compound  symmetry  case  method  remark  result
reaction AlCl3* → AlCl2* + Cl* on Al/Sc-terminated Al3Sc(111) precovered with 2.5 (MeCp) per nm²  -  supercell area of 2.03 nm²  rev-vdW-DF2  the saddle has no imaginary mode on a rigid slab; the surface itself rearranges; the layer rearranges into a higher form than its reference, and a lower one may exist; may include a further rebuilding of the surface  transition-state Al–Cl bond length for the bond being broken 2.35 Å; total net Bader charge of the adsorbed species in the TS geometry -1.12 e; ΔZPE‡ (forward) -0.01 eV
gaseous Hf(NHMe)(NMe2)3  -  name: tris(dimethylamido)(methylamido)hafnium  G0W0@ωB97X-D3(BJ)//ωB97X-D3(BJ)  not checked against measurements  ionisation energy of occupied level 1, counted from the highest, degenerate levels grouped 7.7 eV; ionisation energy of occupied level 2, counted from the highest, degenerate levels grouped 8.1 eV; ionisation energy of occupied level 3, counted from the highest, degenerate levels grouped 8.3 eV; ionisation energy of occupied level 4, counted from the highest, degenerate levels grouped 8.7 eV; ionisation energy of occupied level 5, counted from the highest, degenerate levels grouped 10.9 eV; ionisation energy of occupied level 6, counted from the highest, degenerate levels grouped 11.5 eV
freestanding ZrO₂ membrane with (110) faces and 8 cation layers, derived from the cubic Fm-3m polymorph  -  each surface carrying 3 added H₂O per 36 Å²  LDA on r²SCAN+rVV10 geometries  not checked against measurements; the film left that phase as it relaxed, and what it became depends on the search; some molecules are loosely bound and turn easily; sensitive to the arrangement of H  vacuum-level difference ΔE_vac between the two sides (absolute value) 1.23 eV
In-Ga-Zn oxide (amorphous, 1:1:2 metal atomic ratio)  -  Zn atom (bonded to 4 O at 1.88 to 2.32 Å), defect-free, melt-quenched sample 7  LAK on r²SCAN geometries  such values missed their lab check; a learned potential made the glass  ⁶⁷Zn C_Q 34.6 MHz
MgF2(110)  -  reaction MgI* + F* + SiI4(g) → MgI2* + SiFI3(g) at a top Mg atom (originally bonded to 5 F), 1.58 nm² cell  r²SCAN+rVV10  not checked against measurements; a state may be metastable  ligand uptake energy (negative = exothermic) 0.69 eV
the gas-phase protolysis BF2CH3 + HF → BF3 + CH4  -  -  ωB97X-D3(BJ)  -  d(B–F) of the new bond in the first product 1.32 Å; Mayer bond order (MBO) of the newly formed B–F bond in the first product 1.25; Hirshfeld charge of B in the first product 0.43 e; length of the newly formed H–C bond in the second product 1.10 Å; H–C Mayer bond order in the second product (new bond) 1.00
stibnite Sb₂S₃  Pnma  carbon substituting for antimony, 4c Wyckoff site, 5 S neighbors, mean distance 2.70 Å  HSE06  a charge may not be stable; not checked against measurements  emission linewidth at room temperature for hole capture by the -1 charge state 0.33 eV
a shorted capacitor of polar (Pca21) Hf0.5Zr0.5O2 (001) between Mo(110) electrodes  -  8 cation planes thick, ordered alloy, bcc Mo strained to fit the film, abrupt single-domain model, polarization counted from cubic fluorite, with 1/2 O removed and 1/2 N added for each outermost cation at its top interface, polarized away from the top interface  LDA on r²SCAN+rVV10 geometries  not checked against measurements  electric field across the film thickness (negative when opposing the polarisation) 0.4 MV/cm
cubic Rh-Al compound RhAl  Pm3̄m  lanthanum substituting for rhodium  RPBE on r²SCAN geometries  not checked against measurements; may not be converged with the cell's size  heat of solution of lanthanum (references: bulk La and bulk Rh) 5.72 eV
bare α-quartz SiO₂(0001), closed by siloxane bridges  -  band of the symmetric Si-C stretch of CH3 bonded to Si (mixed with the motion of the slab's own bonds; one mode per cell) at the reacting site after the step SiMe3(NMe2) → SiMe3* + NMe2*, 1.4 nm² surface cell  rev-vdW-DF2  such values missed their lab check in r2SCAN+rVV10; the product may have lower forms; less sure, as it couples to atoms that were held  harmonic frequency ω 584 cm⁻¹
amorphous In-Ga oxide (In:Ga = 1:5)  -  O atom (bonded to 3 Ga; 3.03 Å from the defect) at an O vacancy (charge 0; the missing O was bonded to 1 In and 2 Ga; nearest metals Ga at 1.5 Å, Ga at 1.7 Å, In at 2.2 Å, Ga at 3.5 Å and Ga at 3.6 Å)  LAK on r²SCAN geometries  such values missed their lab check; a learned potential made the glass  NQCC C_Q for ¹⁷O 4.90 MHz
amorphous In-Ga-Zn oxide (In:Ga:Zn = 1:4:1)  -  O atom (bonded to 3 Ga; 3.33 Å from the defect) at an O vacancy (charge 0; the missing O was bonded to 1 In, 1 Ga and 1 Zn; nearest metals In at 2.3 Å, Zn at 2.3 Å, Ga at 2.6 Å, Ga at 2.6 Å and Zn at 3.2 Å)  LAK on r²SCAN geometries  such values missed their lab check; a learned potential made the glass; it may ionize in a larger cell; includes a lasting rearrangement of the glass  NQCC C_Q for ¹⁷O 3.38 MHz
wurtzite AlN  P6₃mc  nitrogen monovacancy paired with germanium substituting for aluminum, net spin moment: 0 μB for charge +2, 1 μB for charge +1  HSE06  such barriers missed their lab check, and real ones can be far lower  Marcus electron-capture barrier, q = +2 0.65 eV; classical barrier for hole capture at charge state +1 (configuration-coordinate diagram) 1.64 eV; E_b (Marcus), hole capture, q = +1 1.05 eV
alpha-Al₂O₃  R3̄c  molybdenum substituting for aluminum, charge +1, spin 1, about C1 symmetry, nucleus: O with 3 Al at 1.85 to 2.01 Å and 1 Mo at 1.99 Å, 1.99 Å from the atom with the most spin  DD-PBE0 on HSE06 geometries  -  ¹⁷O hyperfine coupling (A_xx + A_yy + A_zz)/3 -0.75 MHz; ¹⁷O anisotropic HFCC A_aniso (A∥ = A_iso + 2A_aniso) 3.24 MHz; ¹⁷O quadrupolar coupling constant C_Q 2.17 MHz; N↑ − N↓ in the atom's Voronoi cell 0.091 electrons
bare rutile TiO2(110)  -  ordered monolayer of the thiol C6H6S (R-SH → RS* + H*, R = phenyl, H* on a surface anion), 3.49 molecules per nm², 2 per cell  optB88-vdW on rev-vdW-DF2 geometries  not checked against measurements; sensitive to the slab's thickness; protons moved, so the layer isn't quite the equation's product  SAM formation energy per molecule vs the unfunctionalized surface and gas-phase precursor (negative if exothermic) -1.25 eV
a-In-Ga-O (cation ratio In:Ga = 1:1)  -  In atom (neighbours O at 2.05, 2.15 and 2.30 Å; nearest metal Ga at 3.18 Å; 3.12 Å from the defect) with the most spin in its sphere at an O vacancy holding one H (charge 0; as H on metal; the missing O was bonded to 3 In and 1 Ga; nearest metals Ga at 2.1 Å, In at 2.5 Å, In at 2.7 Å, In at 3.2 Å and In at 3.2 Å)  HSE06 on r²SCAN geometries  a learned potential made the glass; this form is never the stable one in HSE06  integrated s spin density within the atom's PAW sphere 0.250 electrons; spin-up minus spin-down p occupancy of the atom's PAW sphere 0.102 electrons; d spin density integrated over the atom's PAW sphere -0.001 electrons
zinc-blende GaAs  F-43m  Ga on As's site next to O on As's site, charge 0, spin 1/2, about C1 symmetry, nucleus: Ga with 3 As at 2.46 to 2.50 Å and 1 Ga at 2.49 Å, 2.49 Å from the atom with the most spin  PBEsol on HSE06 geometries  the isotropic part lacks core polarization  gallium-69 contact hyperfine constant 240 MHz; anisotropic part (A∥ − a_iso)/2 of the ⁶⁹Ga hyperfine interaction 19.2 MHz
diamond cubic Si  Fd-3m  B on Si's site next to Ga on Si's site, net spin 1 μB at charge -1 and 0 μB at charge -2  DD-r²SCAN  the pair isn't bound at some charges; from an extrapolated curve; such values missed their lab check  structural relaxation energy of the q = -1 state from the atomic positions of the q = -2 state 0.12 eV; dimensionless Huang–Rhys coupling constant S for the defect relaxing in charge state -1 from its charge -2 geometry 5.5
a parallel bilayer of GaS sliding from AbbA BccB to AbbA CaaC stacking  -  at -2% biaxial strain, sites lettered from the bottom, anions in capitals  HSE06-D3(BJ) on r²SCAN+rVV10 geometries  not checked against measurements  electrostatic potential step change (top − bottom, in vacuum) 19.1 mV; switchable 2D polarisation (half the magnitude of the change in vertical dipole per unit area) 0.084 pC/m
m-HfO₂  -  arsenic interstitial, defects of charge +3, no scattering by free electrons or holes, mean over crystal directions  PBEsol (partly with r²SCAN force constants) + T-matrix and Boltzmann transport  the same calculation in r2SCAN missed its lab check on dopants that give free carriers; the defect's scattering is probably a little low; the host's anharmonic force constants fit less well than usual  critical defect density n_c for a 10% loss of lattice thermal conductivity (LTC) at room temperature 2.4e+19 cm⁻³; critical defect density n_c for a 50% loss of lattice thermal conductivity (LTC) at room temperature 3.8e+20 cm⁻³
4H-SiC(0001̄) surface with every top C atom bearing one H, once 2.0 O/nm² have been adsorbed  -  reaction O(g) → O(surface), 0.98 nm² supercell  RPBE//r²SCAN+rVV10  r2SCAN+rVV10 missed its lab check on metals; a rebuilt layer, which a real surface needn't reach; on the hexagonally stacked one of this polytype's two terraces  integral reaction energy at this coverage, averaged from zero coverage -4.59 eV
adsorbate-free Re(0001) surface  -  ordered monolayer of the phosphonic acid C4H11O3P (R-PO(OH)2 → RPO3H* + ½ H2, R = butyl), 1-molecule cell, 5.08 molecules/nm²  optB88-vdW on rev-vdW-DF2 geometries  not checked against measurements; noisy by about 0.05 eV  work function of the bare surface 5.25 eV
β-Si₃N₄ (101̄0) surface without adsorbates  -  Si atom (in C3H9Si; bonded to 3 C, and to N of the surface) of reacted SiMe3Cl (split into C3H9Si (on N) and Cl (on Si)), adsorbate coverage of 0.76 per nm²  PBEsol ΔSCF on r²SCAN+rVV10 geometries  not checked against measurements; other products may be lower  Si 2p3/2 binding energy minus that of Si bonded to 3 C and one Cl in Si(CH3)3Cl gas -0.94 eV
tetragonal (P42/nmc) Hf0.5Zr0.5O2 with Sr on 3.12% of the cation sites, compensating vacancies on 1.56% of the O sites and uncompensated vacancies on 3.12% of the O sites  -  stress-free, one quasi-random Zr16Hf15SrO61 cell  r²SCAN+rVV10  not checked against measurements; the tetragonal cell is distorted, and is tetragonal only on average  B_VRH 201 GPa; G_VRH 77 GPa